{"compound": "2H-WSe2 (P63/mmc) with Mo on 4.17% of the W sites (6.7×10²⁰ cm⁻³)", "system": "bulk layered crystal, periodic array of neutral dopants, at the undoped r2SCAN+rVV10 lattice, no spin-orbit coupling", "method": "HSE06 on r2SCAN+rVV10 geometries", "remark": "not checked against measurements", "energy of the conduction valley at 0.25 of the way from K to H relative to the band edge in the undoped host [eV]": 0.256, "change on doping in the energy of the conduction valley at 0.25 of the way from K to H relative to the band edge [eV]": 0.002, "E_VBM − E_v(K) in the undoped host [eV]": 0.190, "Δ(E_VBM − E_K) of the valence valley at K on doping [eV]": 0.000}
{"compound": "2H-MoSe2 (P63/mmc) doped on the Se site to Te/(Te + Se) = 6.25% (2.0×10²¹ cm⁻³)", "system": "bulk layered structure, periodically repeated neutral impurities, r2SCAN+rVV10 lattice of the pure host, spin-orbit coupling not included", "method": "LAK on r2SCAN+rVV10 geometries", "remark": "not checked against measurements", "energy of the conduction valley at 0.25 of the way from K to H relative to the band edge in the undoped host [eV]": 0.172, "change on doping in the energy of the conduction valley at 0.25 of the way from K to H relative to the band edge [eV]": 0.075, "E_VBM − E_v(K) in the undoped host [eV]": 0.315, "Δ(E_VBM − E_K) of the valence valley at K on doping [eV]": -0.021}
{"compound": "Sn-substituted 2H-MoSe2 (P63/mmc, 4.17% of Mo replaced, N_Sn = 6.7×10²⁰ cm⁻³)", "system": "bulk layered structure, periodically repeated neutral impurities, r2SCAN+rVV10 lattice of the pure host, spin-orbit coupling not included", "method": "LAK on r2SCAN+rVV10 geometries", "remark": "not checked against measurements", "energy of the conduction valley at 0.25 of the way from K to H relative to the band edge in the undoped host [eV]": 0.172, "change on doping in the energy of the conduction valley at 0.25 of the way from K to H relative to the band edge [eV]": 0.064, "E_VBM − E_v(K) in the undoped host [eV]": 0.315}
{"compound": "Br-substituted 2H-WSe2 (P63/mmc, 2.08% of Se replaced, N_Br = 6.7×10²⁰ cm⁻³)", "system": "bulk layered structure, periodically repeated neutral impurities, r2SCAN+rVV10 lattice of the pure host, spin-orbit coupling not included", "method": "TASK on r2SCAN+rVV10 geometries", "remark": "not checked against measurements", "energy of the conduction valley at 0.25 of the way from K to H relative to the band edge in the undoped host [eV]": 0.096, "change on doping in the energy of the conduction valley at 0.25 of the way from K to H relative to the band edge [eV]": 0.103, "E_VBM − E_v(K) in the undoped host [eV]": 0.222, "Δ(E_VBM − E_K) of the valence valley at K on doping [eV]": -0.008}
{"compound": "2H-WSe2 (P63/mmc) with Ti on 4.17% of the W sites (6.7×10²⁰ cm⁻³)", "system": "bulk layered crystal, periodic array of neutral dopants, at the undoped r2SCAN+rVV10 lattice, no spin-orbit coupling", "method": "r2SCAN on r2SCAN+rVV10 geometries", "remark": "not checked against measurements", "energy of the conduction valley at 0.25 of the way from K to H relative to the band edge in the undoped host [eV]": 0.255, "change on doping in the energy of the conduction valley at 0.25 of the way from K to H relative to the band edge [eV]": 0.003, "E_VBM − E_v(K) in the undoped host [eV]": 0.225, "Δ(E_VBM − E_K) of the valence valley at K on doping [eV]": -0.047}